{"formula": "Pd4Se5S3", "sg": "R3", "xc": "SevenNet-0 (machine-learned potential)", "average volume per atom [A^3/atom]": 19}
{"formula": "wurtzite GaAs", "case": "(11-20) slab, 8.0 Å thick", "xc": "PBEsol", "calculated smallest valence-to-conduction band gap at the same k-point [eV]": 1.565, "measured": "bulk GaAs (cubic, F-43m): band gap 1.4 eV (298 K)"}
{"formula": "In4GaAlP6", "sg": "P1", "xc": "vdW-DF2", "calculated largest gap near E_F [eV]": 1.087, "calculated E_gap (HOMO-LUMO) [eV]": 1.087}
{"formula": "InI", "sg": "Cmcm", "case": "(001) slab, 7.0 Å thick", "xc": "PBEsol", "ionization potential (IP) [eV]": 5.2}
{"formula": "NiGaS2BrCl", "case": "2D slab", "xc": "r2SCAN", "remark": "doubtful", "work function Φ [eV]": 5.8}
{"formula": "MgCd3HgTe5", "sg": "Imm2", "case": "neutral vacancy on the Cd sublattice (V_Cd) (site 2 of 3), 30-atom supercell", "xc": "PBE", "remark": "doubtful: the moment doesn't fit the electron count, so bands are partly filled on this k-mesh", "calculated largest gap near E_F [eV]": 0.577, "calculated E_gap (HOMO-LUMO) [eV]": 0.000}
{"formula": "MgZnGe2O6", "sg": "R3", "xc": "MACE-MPA-0 (machine-learned potential)", "c44 [GPa]": 48.68, "maximum phonon frequency at Γ (simulation cell) [cm⁻¹]": 651.2, "Poisson's ratio from the Hill-averaged bulk and shear moduli": 0.302, "longitudinal wave speed c_L in a polycrystal [km/s]": 6.895, "shear sound speed (polycrystalline) [km/s]": 3.675, "Debye temperature Θ_D from the average sound velocity [K]": 563.4}
{"formula": "Pt2NiCd", "sg": "C2/m", "case": "(010) slab, 5.5 Å thick", "xc": "LDA", "surface energy per unit area [J m-2]": 2.1}
{"formula": "FeB-type TiSi", "sg": "Pnma", "case": "(001) surface, 10.0 Å film", "xc": "PET-OMat-S (machine-learned potential)", "surface energy per unit area [J m-2]": 2.3}
{"formula": "SrPd2Ge2", "sg": "I4/mmm", "xc": "MS2", "electronic DOS in a window of about ±0.4 eV centered on the Fermi energy [states/eV per atom]": 0.535}
{"formula": "B3 ZnO", "case": "(110) slab, 4.9 Å thick", "xc": "HSE06@PBE", "ionization potential (IP) [eV]": 7.4, "measured": "ZnO (P63mc): ionisation energy 7.3 eV (n-type, photoelectric emission)"}
{"formula": "CoAl", "sg": "P-6m2", "case": "(11-20) slab, 5.4 Å thick", "xc": "PBEsol", "net spin moment [μB per atom]": 0.3}